Simulation summary

formula, symmetry, system, theory, result, lab value
BeB2, F-43m, -, r²SCAN, mass density 2.55 g/cm3; energy above the convex hull of competing phases 97 meV per atom; atomisation energy per atom 5.40 eV atom⁻¹, "BeB2 (hexagonal, P6/mmm): density = 2.42 g/cm³ (theoretical density)"
Ta2WO7, No. 14, -, r2SCAN+rVV10, calculated energy gap 0.4 eV, -
HfTi2CdC2, No. 194, -, r²SCAN, shear modulus G 88.3 GPa; Young's modulus of elasticity 220 GPa, -
clinopyroxene CaMnSi2O6, -, -, r2SCAN+U, mass density 3.55 g/cm3; energy above the convex hull of competing phases 0 meV per atom, density = 3.56 g/cm³ (johannsenite)
Sr2MgIn2N4, No. 15, -, r²SCAN, formation energy -0.5 eV atom⁻¹, -
ordered ScGa0.5Al0.5, No. 225, -, GGA-PBEsol, V/N 18 Å3/atom, -
Fe3ReO8, C2, (20-1) surface, r²SCAN, ionisation energy 6.8 eV, -
ScAl4Bi4, No. 164, -, r2SCAN+rVV10, mass density 6.15 g/cm3; energy above the convex hull of competing phases 296 meV per atom; atomisation energy per atom 3.18 eV atom⁻¹; density of states at the Fermi energy 0.33 per eV per atom, -
YZrCo4, No. 216, -, GGA-PBEsol, magnetic moment per atom 0.0 μB per atom, -
AgTiO2, Cmc21, -, r2SCAN+U, mass density 6.20 g/cm3; energy above the convex hull of competing phases 44 meV per atom; density of states at the Fermi energy 0.17 per eV per atom, -
AlSeF7, P3, -, r²SCAN, bulk elastic modulus 13 GPa, -
LaSc3InN5, No. 12, -, r²SCAN, magnetic moment per atom 0.0 μB per atom, -
BiRuO5, No. 9, -, r2SCAN+rVV10, mass density 7.83 g/cm3; atomisation energy per atom 4.27 eV atom⁻¹, -
Fe2Pd, No. 139, -, r²SCAN, formation energy 0.0 eV atom⁻¹, -
Co3ZrO5, No. 11, -, r2SCAN+U, formation energy -2.0 eV atom⁻¹, -
Mg3NTe2, No. 11, -, r2SCAN+rVV10, magnetic moment per atom 0.0 μB per atom, -